| crystal | space group | method | number of electrons in occupied 5d states per Au atom | occupied Au 5d band centre relative to E_F [eV] | number of electrons in occupied 6s states per Bi atom | occupied Bi 6s band centre relative to E_F [eV] | number of electrons in occupied 6p states per Bi atom | occupied Bi 6p band centre relative to E_F [eV] |
|---|---|---|---|---|---|---|---|---|
| Au2Bi3 | No. 15 | r²SCAN+rVV10 | 9.6 | -4.95 | 1.9 | -10.99 | 3.2 | -3.03 |